First-principles data

- platinum cobaltate delafossite, r2SCAN structure: r2SCAN + Boltzmann transport with a constant mean free path (remark: not checked against measurements) transverse ordinary magnetoresistance Δρ/ρ_0 (three-axis mean, B × mean free path = 100 T·nm) 0.27 %, transverse ordinary magnetoresistance Δρ/ρ_0 (three-axis mean, B × mean free path = 1000 T·nm) 15 %, orbital magnetoresistance with field parallel to current (average of three axes, B times mean free path = 100 T nm) 0.028 %, orbital magnetoresistance with field parallel to current (average of three axes, B times mean free path = 1000 T nm) 0.53 %
- F–Hg pair (neutral atoms, isolated), lowest electronic state found, relative to the separate atoms: scalar-relativistic MP2 (remark: not checked against measurements) V(r = 0.6 Å) 611.6 eV, V(r = 0.7 Å) 355.0 eV, V(r = 0.8 Å) 214.0 eV, V(r = 0.9 Å) 131.8 eV, V(r = 1 Å) 81.93 eV, V(r = 1.1 Å) 50.52 eV
- conversion of HF and SiF(OH)2(OSiH3) to SiH3(OH) and SiF2(OH)2 in an aqueous medium, undissociated molecules at 1 mol/L in pure water, no explicit solvent: ωB97M-V/SMD//B3LYP-D4 (remark: checked against only a few measurements; the continuum hydrates HF too weakly) ΔG at 25 °C -25.3 kJ/mol, electronic energy change of the reaction -19.7 kJ/mol
- wurtzite AlN with Sc on 16.7% of the cation sites, with the dopants filling adjacent basal planes in turn, stress-free, Al40Sc8N48 cell: r2SCAN+rVV10 open-circuit LA velocity along c, v_L^D 10.18 km/s